Calculated properties

r²SCAN + SOC gives orthorhombic ZnCaSrSbP in Cmc2₁ (remark: The undoped crystal's own electrons and holes change the coefficient by 10 μV/K or more up to 10¹⁸ per cm³ at 600 K and up to 10¹⁹ at 900 K, and the second set's often at heavier doping and lower temperature too. Those values hang on the gap, and on giving electrons and holes the same relaxation time. r2SCAN usually makes a gap too narrow. HSE06 gives these bands a gap of 0.61 eV) a carrier concentration n = p in the undoped material at 300 K of 1.9e+16 cm^-3, a carrier concentration n = p in the undoped material at 600 K of 1.3e+18 cm^-3 and a carrier concentration n = p in the undoped material at 900 K of 6.9e+18 cm^-3.

r²SCAN + SOC gives monoclinic CdCu₂GeSe₂S₂ in C2 (remark: The undoped crystal's own electrons and holes change the coefficient by 10 μV/K or more up to 10¹⁸ per cm³ at 600 K and up to 10¹⁹ at 900 K, and the second set's often at heavier doping and lower temperature too. Those values, of which some even have their sign reversed, hang on the gap, and on giving electrons and holes the same relaxation time. r2SCAN usually makes a gap too narrow. HSE06 gives these bands a gap of 1.18 eV) a carrier concentration n = p in the undoped material at 300 K of 1.1e+15 cm^-3, a carrier concentration n = p in the undoped material at 600 K of 2.9e+17 cm^-3 and a carrier concentration n = p in the undoped material at 900 K of 2.6e+18 cm^-3.